First-principles data

lithium iodate (LiIO3) (#143), Cd at the Li position, site fraction 1/6; r2SCAN; lattice constant a 5.520 Å; lattice constant c 5.301 Å; mean distance from the doped site to its 6 nearest neighbours 2.298 Å; change in volume per atom 6.282 %
Sr2AuIn3 (#8); r2SCAN; lattice constant a 11.60 Å; lattice constant b 4.910 Å; lattice constant c 7.951 Å
In2Al4P3Sb3 (P3m1), Si substituting for Al (site 2 of 4), 6.25% Si; r2SCAN; lattice constant a 4.218 Å; lattice constant c 20.62 Å; mean distance from the doped site to its 4 nearest neighbours 2.520 Å; change in volume per atom -0.101 %
ZrSnS2Se2 (#156), Sb at the S position (next to 3 Zr), site fraction 1/8; r2SCAN+D3(BJ); lattice constant a 3.758 Å; lattice constant c 11.90 Å; mean distance from the doped site to its 3 nearest neighbours 2.916 Å; change in volume per atom -0.306 %
ZrNbRuC (#187), Ti at the Nb position, site fraction 1/8; r2SCAN; lattice constant a 3.143 Å; lattice constant c 13.60 Å; mean distance from the doped site to its 3 nearest neighbours 2.164 Å; change in volume per atom -0.465 %
Ga2AsBi (#122), Ge at the Bi position, Ge doping level: 6.25%; r2SCAN; lattice constant a 5.986 Å; lattice constant c 11.94 Å; mean distance from the doped site to its 4 nearest neighbours 2.468 Å; change in volume per atom -0.940 %
Ba4GaO (#31); r2SCAN; lattice constant a 10.96 Å; lattice constant b 7.741 Å; lattice constant c 5.748 Å
RuPt2 (#139); r2SCAN; lattice constant a 2.736 Å; lattice constant c 11.77 Å
Ca2MgPt4Si3 (P-4m2), Ni substituting for Si (4-fold site), 1 in 12; r2SCAN; lattice constant a 4.151 Å; lattice constant c 10.40 Å; mean distance from the doped site to its 4 nearest neighbours 2.697 Å; change in volume per atom -0.229 %
Si7C (Pm); r2SCAN; lattice constant a 6.038 Å; lattice constant b 3.623 Å; lattice constant c 6.337 Å; β of the conventional cell 90.41 °
Zr3Ti5N8 (#22), P at the N position (site 2 of 5), site fraction 1/16; r2SCAN; lattice constant a 6.273 Å; lattice constant b 6.273 Å; lattice constant c 17.78 Å; mean distance from the doped site to its 6 nearest neighbours 2.369 Å; change in volume per atom 3.452 %
niobium gallium carbide MAX phase, Cl at the C position, site fraction 1/8; r2SCAN (remark: doubtful: the cell may not be fully relaxed); lattice constant a 3.174 Å; lattice constant c 13.56 Å; mean distance from the doped site to its 6 nearest neighbours 2.365 Å; change in volume per atom 2.326 %
Al2SbAs (#65); HSE06; lattice constant a 9.973 Å; lattice constant b 10.43 Å; lattice constant c 4.198 Å; density 3.813 g/cm³; mean distance to the nearest neighbour 2.516 Å; mean distance from Al to its 4 nearest neighbours 2.568 Å
CdHg2STe2 (Imm2), Sb substituting for Hg (next to 4 Te), 1 in 10; r2SCAN; lattice constant a 4.495 Å; lattice constant b 4.556 Å; lattice constant c 19.14 Å; mean distance from the doped site to its 4 nearest neighbours 2.981 Å; change in volume per atom 2.193 %
Ta4W3Ir (Pmmm), Ti substituting for Ta (next to 2 Ir and 6 W), 1 in 16; r2SCAN; lattice constant a 3.231 Å; lattice constant b 4.536 Å; lattice constant c 9.034 Å; mean distance from the doped site to its 8 nearest neighbours 2.773 Å; change in volume per atom -0.375 %
CZTSe (Cu2ZnSnSe4) (#121), O at the Se position, site fraction 1/16; r2SCAN; lattice constant a 5.638 Å; lattice constant c 11.23 Å; mean distance from the doped site to its 4 nearest neighbours 2.088 Å; change in volume per atom -3.515 %
GaAl5Sb6 (#25), Si at the Al position (site 2 of 3), site fraction 1/10; r2SCAN; lattice constant a 4.389 Å; lattice constant b 13.14 Å; lattice constant c 6.139 Å; mean distance from the doped site to its 4 nearest neighbours 2.669 Å; change in volume per atom 0.191 %
Ag5Cu3 (#25), In at the Ag position (next to 7 Ag and 6 Cu), site fraction 1/20; r2SCAN; lattice constant a 2.856 Å; lattice constant b 5.782 Å; lattice constant c 7.399 Å; mean distance from the doped site to its 13 nearest neighbours 2.842 Å; change in volume per atom 0.787 %
TiWCoPt (#47); r2SCAN; lattice constant a 3.666 Å; lattice constant b 3.862 Å; lattice constant c 3.954 Å
GeSi3 (P-4m2), Sn substituting for Si (site 3 of 4), 1 in 24; r2SCAN; lattice constant a 3.912 Å; lattice constant c 11.04 Å; mean distance from the doped site to its 4 nearest neighbours 2.539 Å; change in volume per atom 1.866 %
yttrium hexaboride (YB6) (#221); r2SCAN; lattice constant a 4.091 Å [expt.: a = 4.113 Å (cubic, CsCl type)]
Ti6CuTe2 (#189); r2SCAN; lattice constant a 7.110 Å; lattice constant c 3.621 Å; density 6.348 g/cm³; mean distance to the nearest neighbour 2.659 Å; mean distance from Te to its 9 nearest neighbours 2.813 Å
Ni2AuGa, (100) slab, slab thickness of about 9 Å, surface indexed in the ordered cell; PBEsol; lattice constant a 2.795 Å; lattice constant b 6.137 Å; mean distance to the nearest neighbour 2.442 Å; height between the outermost atoms 8.017 Å
chalcopyrite zinc silicon phosphide (#122), Pd at the Zn position, site fraction 1/8; r2SCAN; lattice constant a 5.366 Å; lattice constant c 10.50 Å; mean distance from the doped site to its 4 nearest neighbours 2.352 Å; change in volume per atom -0.164 %
Sr2Zr3O8 (#12); HSE06; lattice constant a 11.85 Å; lattice constant b 6.561 Å; lattice constant c 5.481 Å
SrLa2HfO6 (#146); HSE06; lattice constant a 6.001 Å; lattice constant c 15.30 Å
Pt4AuZn3 (Fmmm); r2SCAN; lattice constant a 5.699 Å; lattice constant b 5.701 Å; lattice constant c 14.60 Å; density 16.43 g/cm³; mean distance to the nearest neighbour 2.680 Å; mean distance from Au to its 12 nearest neighbours 2.814 Å
rutile-type ruthenium(IV) oxide, Re at the Ru position, site fraction 1/8; r2SCAN (remark: doubtful: the cells may be in different spin or electronic states, so their differences needn't come from the stated change); lattice constant a 4.512 Å; lattice constant c 3.114 Å; change in volume per atom 1.671 %
orthorhombic CuGeO3 (Pmma), Pd substituting for Ge, 12.5% Pd; r2SCAN+rVV10 (remark: not the ground state; doubtful); lattice constant a 8.154 Å; lattice constant b 2.953 Å; lattice constant c 4.815 Å; mean distance from the doped site to its 4 nearest neighbours 2.018 Å; change in volume per atom -0.466 %
Pb3Hf2TiO9 (P3m1); r2SCAN; lattice constant a 5.745 Å; lattice constant c 7.131 Å
InGa2PAs2 (#156); r2SCAN; lattice constant a 4.042 Å; lattice constant c 20.13 Å
Ge3Sb2SeTe5 (#8); r2SCAN+rVV10; lattice constant a 7.189 Å; lattice constant b 4.153 Å; lattice constant c 21.28 Å